DFT results

We ran PBEsol ΔSCF on r2SCAN+rVV10 geometries on a surface W atom (bonded to 10 W, and to 2 C and Mo of the adsorbate; 0.1 Å above the adsorbate-free surface's top heavy atom) beside intact adsorbed Mo(C6H6)2 on uncovered (110) face of tungsten (adsorbed at an areal density of 0.88/nm²) (remark: its lab check passed, but had no case like this; partly dissociated, with a bond stretched by over 18%) and found that its W 4f7/2 core-level binding energy relative to E_F (calibrated against one experimental peak) is 31.37 eV and its W 4f7/2 binding energy shift relative to the substrate peak is -0.02 eV.